When Fe at the Al position in In2AlAs3 in No. 4 (1 in 4) is calculated with DFT-PBEsol (remark: doubtful: the moment doesn't fit the electron count, so bands are partly filled on this k-mesh), the net magnetic moment of the simulation cell (spin only) is 4.298 μB and the maximum local spin moment is 3.100 μB.
When a neutral interstitial Cu atom in ordered In0.125Ga0.625Al0.25N in No. 156 (48-atom cell) is calculated with r2SCAN+D4 (remark: doubtful: the moment doesn't fit the electron count, so bands are partly filled on this k-mesh), the net magnetic moment of the simulation cell (spin only) is 0.875 μB and the maximum local spin moment is 0.076 μB.